First-principles data

r2SCAN predicts that Ac3Os2O10 in C2/m has an Ac 6d PDOS at EF (states/eV/Ac atom) of 0.060, an Ac 5f PDOS at EF (states/eV/Ac atom) of 0.021, an Os 5d PDOS at EF (states/eV/Os atom) of 1.00 and an O 2p PDOS at EF (states/eV/O atom) of 0.18.

r2SCAN gives La2AlSn2 in C2/m a per-atom electron population of the occupied La(5d) states of 2.2, a mean energy of the filled lanthanum 5d states measured from the Fermi level of -1.77 eV, a per-atom electron population of the occupied La(4f) states of 0.1, a mean energy of the filled lanthanum 4f states measured from the Fermi level of -1.37 eV, a per-atom electron population of the occupied Al(3p) states of 2.1 and a mean energy of the filled aluminum 3p states measured from the Fermi level of -2.85 eV.

r2SCAN gives SrPdP in P63/mmc a bulk resistivity times mean free path along the axis where the product is largest of 160 ×10⁻¹⁶ Ω m².

r2SCAN gives CsSr2PuO5 in Immm a magnitude of the Pu spin magnetic moment with spin-orbit coupling of 2.61 Bohr magnetons.

r2SCAN gives double perovskite Sr2CeIrO6 a mean atoms-in-molecules (AIM) basin volume for Sr of 16.7 Å³, a mean atoms-in-molecules (AIM) basin volume for Ce of 15.2 Å³, a mean atoms-in-molecules (AIM) basin volume for Ir of 12.0 Å³ and a mean atoms-in-molecules (AIM) basin volume for O of 13.4 Å³.

r2SCAN predicts that Pd3Cu2In in Cmmm has an absorptive part of the interband relative permittivity at 3 eV of 9.0 and an absorptive part of the interband relative permittivity at 5 eV of 5.4.

r2SCAN predicts that LaSc2Ru in P4/mmm has a bulk resistivity times mean free path along the axis where the product is largest of 22.4 ×10⁻¹⁶ Ω m².

r2SCAN gives Mg2Ag5In5 in Pmmm a ρ of 7.09 g cm⁻³.

r2SCAN+rVV10 shifted to the HSE06 gap gives In4SnTe7 in Pmn2_1 a calculated E_onset − Eg of 0.24 eV, a direct optical absorption onset E_onset at 10 μm⁻¹ of 2.12 eV, a coefficient of direct absorption for 589 nm light of 9.1 per μm and a η_max of an ideal 0.5 μm thick solar cell (direct transitions only) of 25.2 %.

r2SCAN + SOC predicts that CaP3 (calcium triphosphide) in C2/m has a spin splitting ΔEVB of 0.00 meV, a valence-band spin-splitting coefficient α of 0.00 eV Å, a conduction band spin-splitting energy of 0.00 meV and a spin-splitting strength α in the conduction band of 0.00 eV Å.

r2SCAN gives Hf2NiPd3Al2 in P3m1 a mean atoms-in-molecules (AIM) basin volume for Hf of 13.9 Å³, a mean atoms-in-molecules (AIM) basin volume for Ni of 17.9 Å³, a mean atoms-in-molecules (AIM) basin volume for Pd of 22.6 Å³ and a mean atoms-in-molecules (AIM) basin volume for Al of 8.1 Å³.

r2SCAN+U+rVV10 predicts that Tl2VBr4F2 in I4/mmm has a volume of 26.0 Å³/atom.

r2SCAN gives La3Ir2In3 in P-62m a N(EF) of 0.72 per eV per atom.

r2SCAN+rVV10 gives CsTl2IF2 in P21/m a size of the I NMR quadrupolar coupling CQ of 134 MHz, a highest nuclear quadrupole resonance frequency of iodine of 37.7 MHz, an electric field gradient (EFG) Vzz at fluorine nuclei of 3.92 ×10²¹ V/m² and an electric field gradient asymmetry η at the fluorine nucleus of 0.53.

r2SCAN+rVV10 gives Y6CuTe2 in P-62m a calculated Eg^SOC of 0.00 eV.

r2SCAN gives Ti4Nb3Al in P4/mmm a net magnetization of 0.00 μB/atom.

r2SCAN predicts that ZnBeSe2 in R3m has a size of the Be NMR quadrupolar coupling CQ of 0.084 MHz and a highest nuclear quadrupole resonance frequency of beryllium of 0.042 MHz.

r2SCAN gives La3MnPt8 in R3m a saturation magnetization of 0.24 T and a spin polarisation at the Fermi level of 1 %.

r2SCAN gives In2AlN3 in Cmc2_1 a C11 of 280 GPa, a C12 of 121 GPa, a C13 of 97.1 GPa, a C22 of 273 GPa, a C23 of 98.8 GPa and a C33 of 275 GPa.

r2SCAN+rVV10 gives Sr2IrC in Immm a free-carrier plasma frequency of 4.28 eV, an rms band velocity at the Fermi level of 6.31 ×10⁵ m/s, a product of resistivity and mean free path of 17.8 ×10⁻¹⁶ Ω m², a lowest free-carrier plasma energy of 2.12 eV, a highest plasma frequency ωp in any direction of 6.70 eV and a ρ0λ along the best axis of 7.62 ×10⁻¹⁶ Ω m².

HSE06 predicts that C4H7GaO8 in Ibam has a calculated electronic band gap of 6.43 eV.

r2SCAN predicts that La6Ir4Pd in I-42m has a free-carrier plasma frequency of 3.03 eV, an rms band velocity at the Fermi level of 3.98 ×10⁵ m/s, a product of resistivity and mean free path of 22.8 ×10⁻¹⁶ Ω m², a lowest free-carrier plasma energy of 2.71 eV, a highest plasma frequency ωp in any direction of 3.18 eV and a ρ0λ along the best axis of 21.1 ×10⁻¹⁶ Ω m².

r2SCAN+rVV10 gives CeAu2Br6 in C2/c a net magnetization of 0.00 μB/atom.

r2SCAN predicts that CaHf2Pd3 in P4/mmm has a shear modulus G of 35.3 GPa, a tensile modulus of 95.0 GPa, a Poisson's ratio ν of 0.34, a ρ of 10 g cm⁻³, an incompressibility K of 102 GPa and an AU of 0.50.